[PBEsol] NbSi2C3 (P3m1, No. 156): bulk modulus = 209 GPa
[SevenNet-0 (machine-learned potential)] spinel magnesium indium oxide: bulk modulus = 127 GPa
[PBEsol] AgCuIn4 (I422): bulk modulus = 74 GPa
[PBE] NiIr2Si6 (Immm, No. 71): bulk modulus = 172 GPa
[SevenNet-l3i5 (machine-learned potential)] HfWN2 (P-6m2, No. 187) (remark: doubtful: it relaxed to a cell whose proportions differ from the given one's by over 8%): bulk modulus = 361 GPa
[PET-MAD-S 1.6 (machine-learned potential)] K5BaSrSb3 (I-4m2, No. 119): bulk modulus = 16 GPa
[MACE-MPA-0+D3(BJ) (machine-learned potential)] Bi3AsSe6 (Cm, No. 8): bulk modulus = 35 GPa
[Stillinger-Weber (force field)] HgZnSeTe (P3m1, No. 156): bulk modulus = 53 GPa
[PBEsol] Ag3NbTeS3 (R3m): bulk modulus = 28 GPa
[PET-OMat-S (machine-learned potential)] Ba2Mg4Pb3Sb (P-4m2, No. 115): bulk modulus = 33 GPa
[PBEsol] chalcopyrite lithium indium telluride: bulk modulus = 26 GPa
[MACE-MPA-0 (machine-learned potential)] Sn4GeS3Te2 (R3m, No. 160): bulk modulus = 25 GPa
[PBE] GeSi5 (C2/m): bulk modulus = 84 GPa
[SevenNet-l3i5 (machine-learned potential)] TiV3Pd4Si4 (Pm, No. 6): bulk modulus = 177 GPa
[PET-OMat-S (machine-learned potential)] ZrTiPt2Si2 (Pmn21, No. 31): bulk modulus = 184 GPa
[PBE] WMoN2 (P3m1): bulk modulus = 279 GPa
[PBEsol] Li9P2N (R-3m, No. 166): bulk modulus = 35 GPa
[MACE-MPA-0 (machine-learned potential)] GaBP2 (R3m, No. 160): bulk modulus = 95 GPa
[PBEsol] Hf6Al2CN (C2/m, No. 12): bulk modulus = 155 GPa
[MACE-MPA-0 (machine-learned potential)] Mg2CdZn3O6 (C2, No. 5): bulk modulus = 111 GPa
[PET-MAD-S 1.6 (machine-learned potential)] ZrTiSi2 (Pmn21, No. 31): bulk modulus = 132 GPa
[PET-OMat-S+D3(BJ) (machine-learned potential)] BiSbSTe2 (R3m, No. 160): bulk modulus = 39 GPa
[vdW-DF-cx] Ca2SeS (P4/mmm, No. 123): bulk modulus = 56 GPa
[SevenNet-0 (machine-learned potential)] Hf2SiGeO8 (P-1, No. 2): bulk modulus = 211 GPa
[r2SCAN] hafnium germanate (HfGeO4) (Cmmm, No. 65): bulk modulus = 238 GPa; vs measured: HfGeO4 (I41/a): bulk modulus 242 GPa
[PBE] titanium dioxide (anatase): bulk modulus = 181 GPa; vs measured: bulk modulus 190 GPa (anatase, 298 K, isothermal)
[PET-MAD-S 1.6 (machine-learned potential)] zinc-blende aluminum phosphide (F-43m, No. 216): bulk modulus = 80 GPa; vs measured: bulk modulus 95 GPa
[PBE] Yb4S3O (Pm-3m): bulk modulus = 68 GPa
[PET-OMat-S (machine-learned potential)] Al6As2PSb3 (Cm): bulk modulus = 57 GPa
[LDA] ZB gallium arsenide: bulk modulus = 74 GPa; vs measured: bulk modulus 75.3 GPa (zincblende)
[SevenNet-0 (machine-learned potential)] CoCuGa3 (P3m1, No. 156): bulk modulus = 110 GPa
[PET-OMat-S (machine-learned potential)] VSn2MoO8 (Imm2, No. 44): bulk modulus = 195 GPa